* clean (111) surface of aluminum, surface Al atom (bonded to 9 Al, and to W of the adsorbate; 0.1 Å below the adsorbate-free surface's top heavy atom) beside intact adsorbed WCl5, coverage 0.91 × 10¹⁴ cm⁻²: r²SCAN+rVV10 (remark: may be in another magnetic state) shortest bond length Al-Al 2.71 Å, longest bond length Al-Al 3.01 Å, bond length Al-W (to the adsorbate) 2.59 Å